First-principles data

Pt5Se8Te2 (P3m1), Sb_Se (site 5 of 8), on 1 of 24 sublattice sites / PBEsol / electronic DOS in a window of about ±0.4 eV centered on the Fermi energy: 0.312 states/eV per atom
Mg2RhIn3 (Pmma), neutral H interstitial, 24-atom cell / r2SCAN / electronic DOS in a window of about ±0.4 eV centered on the Fermi energy: 0.279 states/eV per atom
cobalt aluminum silicide Co2AlSi2 (P-3m1), Nb_Co, on 1 of 12 sublattice sites / PBEsol / electronic DOS in a window of about ±0.4 eV centered on the Fermi energy: 0.318 states/eV per atom
Y3RhSi3 (P-1), neutral Si vacancy (next to 3 Rh, 1 Si and 5 Y), 28-atom cell / r2SCAN+SOC / electronic DOS in a window of about ±0.4 eV centered on the Fermi energy: 0.554 states/eV per atom
CaNb6Sn6 intermetallic (P6/mmm), In_Sn (site 1 of 3), on 1 of 12 sublattice sites / PBEsol / electronic DOS in a window of about ±0.4 eV centered on the Fermi energy: 0.602 states/eV per atom
SrIr4Zn8 (C2/m) / HSE06 / electronic DOS in a window of about ±0.4 eV centered on the Fermi energy: 0.288 states/eV per atom
Sr3Ag8In3 intermetallic (C2/m), V_In[0] (next to 4 Ag and 4 In), 28-atom host supercell / PBEsol / electronic DOS in a window of about ±0.4 eV centered on the Fermi energy: 0.443 states/eV per atom
barium calcium iron oxide BaCaFe2O6 (P4/mmm), Cd_Ca, on 1 of 4 sublattice sites / LDA+U / electronic DOS in a window of about ±0.4 eV centered on the Fermi energy: 0.361 states/eV per atom / near-EF spin polarization: 21.14 % / net spin magnetization integrated over the cell: 33.41 Bohr magnetons / largest single-site spin moment (m_max): 3.847 Bohr magnetons
ZrTi2Pt9 intermetallic (P4/mmm), Pt_Ti[0], 24-atom host supercell / PBEsol (remark: doubtful: the average over energy may be far from the value at the Fermi level itself, and can even change the other way) / electronic DOS in a window of about ±0.4 eV centered on the Fermi energy: 0.544 states/eV per atom
La2IrGe3 (Fmmm) / v2-sregTM / electronic DOS in a window of about ±0.4 eV centered on the Fermi energy: 0.471 states/eV per atom
PdAgZn2 intermetallic (P4/mmm) / HSE06 / electronic DOS in a window of about ±0.4 eV centered on the Fermi energy: 0.264 states/eV per atom
ZrTa4C3 (P63/mmc), Sn substituting for Ta (6-fold site), 12.5% Sn / r2SCAN / electronic DOS in a window of about ±0.4 eV centered on the Fermi energy: 0.486 states/eV per atom
Ir6CoGa5 intermetallic (Immm) / HSE06 / electronic DOS in a window of about ±0.4 eV centered on the Fermi energy: 0.111 states/eV per atom / near-EF spin polarization: 0.95 % / largest single-site spin moment (m_max): 2.325 Bohr magnetons
Pd2Au5Ag intermetallic (Pbam), Cu_Au (site 1 of 3), on 1 of 20 sublattice sites / r2SCAN+SOC / electronic DOS in a window of about ±0.4 eV centered on the Fermi energy: 0.329 states/eV per atom
Ti4N (Cmmm) / TM / electronic DOS in a window of about ±0.4 eV centered on the Fermi energy: 0.842 states/eV per atom
Hf4C3S (R-3m), H_i[0], 32-atom host supercell / rev-vdW-DF2 / electronic DOS in a window of about ±0.4 eV centered on the Fermi energy: 0.245 states/eV per atom
dihafnium silicide (Hf2Si) (I4/mcm), Ru_Hf, on 1 of 16 sublattice sites / HSE06 / electronic DOS in a window of about ±0.4 eV centered on the Fermi energy: 0.381 states/eV per atom
Sc5SiS4 (I4/m) / r2SCAN / electronic DOS in a window of about ±0.4 eV centered on the Fermi energy: 0.422 states/eV per atom
Pd2Ge (P31m), Ni substituting for Ge (site 1 of 2), 1 in 9 / PBEsol+SOC / electronic DOS in a window of about ±0.4 eV centered on the Fermi energy: 0.509 states/eV per atom / net spin magnetization integrated over the cell: 1.199 Bohr magnetons / largest single-site spin moment (m_max): 0.686 Bohr magnetons / highest atom-resolved orbital moment mL in absolute value: 0.136 Bohr magnetons
ditungsten boride (W2B) (I4/mcm), Zn_W, on 1 of 16 sublattice sites / HSE06 / electronic DOS in a window of about ±0.4 eV centered on the Fermi energy: 0.375 states/eV per atom
Zr3TiC2Sn2 (P3m1) / PBEsol / electronic DOS in a window of about ±0.4 eV centered on the Fermi energy: 0.412 states/eV per atom
Cu3Au-type TiPt3, Bi_Pt, on 1 of 24 sublattice sites / WC / electronic DOS in a window of about ±0.4 eV centered on the Fermi energy: 0.901 states/eV per atom
Pt5Al (Cmmm) / PBEsol / electronic DOS in a window of about ±0.4 eV centered on the Fermi energy: 0.721 states/eV per atom
calcium iridium platinum silicide Ca2Ir3PtSi4 (C222) / HSE06 / electronic DOS in a window of about ±0.4 eV centered on the Fermi energy: 0.362 states/eV per atom
CsKPb2Bi2 intermetallic (Cm), Sn_Bi, on 1 of 12 sublattice sites / vdW-DF-cx / electronic DOS in a window of about ±0.4 eV centered on the Fermi energy: 0.210 states/eV per atom
Y3ZrAs4 (Cmmm), P substituting for As (next to 4 Y and 2 Zr), 1 in 16 / HISS / electronic DOS in a window of about ±0.4 eV centered on the Fermi energy: 0.199 states/eV per atom
Ti5Nb3C2N6 (Pm), V_Nb[0] (next to 1 C and 5 N), 32-atom host supercell / r2SCAN / electronic DOS in a window of about ±0.4 eV centered on the Fermi energy: 0.356 states/eV per atom
niobium platinum silicide NbPtSi (Pnma) / PBEsol / electronic DOS in a window of about ±0.4 eV centered on the Fermi energy: 0.578 states/eV per atom
yttrium iron silicide Y3Fe4Si4 (I-43m), V_Y[0], 33-atom host supercell / r2SCAN / electronic DOS in a window of about ±0.4 eV centered on the Fermi energy: 0.851 states/eV per atom
Pd12CuIn3 (P4/mmm) / PBEsol / electronic DOS in a window of about ±0.4 eV centered on the Fermi energy: 0.800 states/eV per atom
BaMg2Sn2 intermetallic (P4/nmm) / LDA / electronic DOS in a window of about ±0.4 eV centered on the Fermi energy: 0.289 states/eV per atom
Cu4Cd2Si2Te7Se (P1) / LDA / electronic DOS in a window of about ±0.4 eV centered on the Fermi energy: 0.256 states/eV per atom